When an MFM capacitor of tetragonal (P4mm) KNbO3 (001) with its Ni-terminated NiAl(001) top and bottom electrodes shorted (16 cation planes thick, ending in NbO2 below and KO above, CsCl-type NiAl strained to fit the film, abrupt single-domain model, polarized toward the top interface, at the interface that the polarization points away from) is calculated with r2SCAN+rVV10 (remark: not checked against measurements), the density of atomic contacts across the interface between film-side O and electrode-side Ni is 12.7 per nm², the smallest interatomic separation between film-side O and electrode-side Ni is 1.92 angstrom, the mean interfacial bond length between film O and electrode Ni is 1.92 angstrom, the density of atomic contacts across the interface between film-side Nb and electrode-side Ni is 25.4 per nm², the smallest interatomic separation between film-side Nb and electrode-side Ni is 2.83 angstrom and the mean interfacial bond length between film Nb and electrode Ni is 2.84 angstrom.